Crystal & Symmetry & Case & Method & Remark & Result \\
\hline
trigonal Ga$_{2}$AlP$_{2}$As & P$\bar{3}$m1, #164 & at 3 GPa & HSE06 & - & calculated band gap 0.00 eV \\
rhombohedral BeCdZn$_{2}$Te$_{4}$ & R3m, #160 & - & HSE06 & - & calculated band gap 2.03 eV \\
AgCu & R-3m & - & HSE06 & - & elastic constant C13 73.98 GPa; elastic constant C33 167.5 GPa; elastic constant C44 34.82 GPa; Poisson's ratio (Hill average) 0.356; longitudinal speed of sound in a polycrystal 3.928 km/s; transverse speed of sound in a polycrystal 1.856 km/s \\
tetragonal TiTaAl$_{6}$ & P4/mmm, #123 & - & r2SCAN & - & formation energy -0.41 eV per atom \\
WSCl4 & P-1 & - & HSE06+D3(BJ) & without LO-TO splitting & highest zone-center phonon frequency 593 cm⁻¹ \\
cubic InNiSb & F$\bar{4}$3m, #216 & - & rev-vdW-DF2 & - & volume 20.4 Å³ per atom \\
trigonal BeMn$_{3}$Te$_{4}$ & P3m1, #156 & lattice fixed to that of BeCd$_{3}$Te$_{4}$ & AM05 & - & calculated band gap 0.19 eV \\
NaAg4Cl5 & I4/mmm & - & DSH+SOC & - & calculated band gap 4.00 eV \\
tetragonal Ba$_{2}$PdH$_{4}$ & I4/mmm, #139 & - & HSE06 & - & elastic constant C13 17.47 GPa; elastic constant C33 52.00 GPa; elastic constant C44 4.70 GPa; Poisson's ratio (Hill average) 0.335; longitudinal speed of sound in a polycrystal 3.006 km/s; transverse speed of sound in a polycrystal 1.498 km/s \\
orthorhombic Tl$_{4}$As$_{3}$Bi & Amm2, #38 & - & AM05 & - & formation energy 0.17 eV per atom \\
tetragonal CaCuPN & P4/nmm, #129 & - & r2SCAN & - & volume 14.2 Å³ per atom \\
SnZnS2 & R3m & at 1 GPa & rVV10 & without LO-TO splitting & highest zone-center phonon frequency 341 cm⁻¹ \\